Computed values

r²SCAN+U and PBEsol+U run on CoAl4B2O10 (P21/c) finished: electronic permittivity = 3.41, ionic permittivity = 5.90, refractive index = 1.85, birefringence = 0.030, reflectance below the gap = 0.089, electronic polarisability = 15.1 Å³ per formula unit
DFT (r2SCAN) run on ordered Hf0.25Ti0.75N (Pm-3m, No. 221) finished: highest phonon energy = 90 meV
DFT (r2SCAN) run on SrCaCuO3 (C2/m), at 600 K finished: frequency below which heat is carried in 100 nm grains (50%) = 93 cm-1, frequency below which heat is carried in 100 nm grains (90%) = 299 cm-1
r²SCAN + spin-orbit coupling run on LiCdBO3 (P-6, No. 174), holes in the valence band finished: Seebeck coefficient at 900 K (doping 1e+18 per cm³) = 722 μV/K, Seebeck coefficient at 900 K (doping 1e+19 per cm³) = 524 μV/K, Seebeck coefficient at 900 K (doping 1e+20 per cm³) = 327 μV/K, Seebeck coefficient at 900 K (doping 1e+21 per cm³) = 140 μV/K
r²SCAN and r²SCAN+rVV10 run on Bi2Se3 (P21/m) finished: highest polar longitudinal frequency = 187 cm-1
DFT (r2SCAN) run on Sc2VO4(AsO4) (I-4m2, No. 119), at 300 K finished: median free path (heat carriers) = 7.7 nm, median speed (heat carriers) = 3.0 km/s, median lifetime (heat carriers) = 2.0 ps
DFT (r2SCAN) run on LaAu2(SO4)4 (C2/m, No. 12), at 300 K finished: lattice thermal conductivity = 2.0 W/(m K), isotopically pure lattice thermal conductivity = 2.0 W/(m K), lattice thermal conductivity in 100 nm grains = 1.6 W/(m K), lattice thermal diffusivity = 1.1 mm²/s, isochoric heat capacity = 1.82 MJ/(m³ K), heat capacity weighted anharmonic linewidth percent of frequency = 2.4
DFT (r2SCAN) run on CaMnSe2 (R-3m), at 300 K finished: frequency below which heat is carried in 100 nm grains (50%) = 86 cm-1, frequency below which heat is carried in 100 nm grains (90%) = 150 cm-1
r²SCAN+rVV10 and r²SCAN run on GaGeAsS (P3m1) finished: strongest Raman line = 164 cm-1, strongest Raman line percent of area = 58, strongest Raman line efficiency = 6700 ×10⁻⁹ per cm per sr, total Raman efficiency = 11000 ×10⁻⁹ per cm per sr, mean electronic permittivity = 8.34
r²SCAN+rVV10 run on elpasolite Cs2LiYCl6 (Fm-3m) finished: highest phonon frequency = 308 cm-1, highest longitudinal phonon frequency at gamma = 306 cm-1, mean phonon frequency = 136 cm-1, Debye temperature of the mean phonon frequency = 261 K, widest phonon gap = 61 cm-1, zero point energy = 25.3 meV/atom
DFT (r2SCAN) run on BaCa4Co2N4 (P4/ncc, No. 130), at 300 K finished: cubic forces at classical thermal displacements percent of harmonic = 20, four phonon percent of heat carrying phonons scattering = 5, tunnelling percent of conductivity = 10
DFT (r2SCAN) run on YZn5 (P6/mmm, No. 191) finished: plasma energy (a) = 5.1 eV, plasma energy (c) = 5.8 eV